First-principles data

Task: estimate the DFT (PBEsol) result for the band of the Si-O stretch of O bonded to Hf and Si (mixed with the Hf-O stretch of O bonded to Hf and Si; one mode per cell) at the reacting site after the step O-HfBr3* + H → O-HfBr2* + HBr (earlier: HfBr4 binds at O-H and loses Br as HBr) on (101)-oriented alpha-cristobalite SiO2 with 4.9 Q3 Si-OH surface sites per nm² (cell area 1.6 nm²) (remark: the product may have lower forms).
Answer: bond length averaged over the stretching bonds 1.620 Å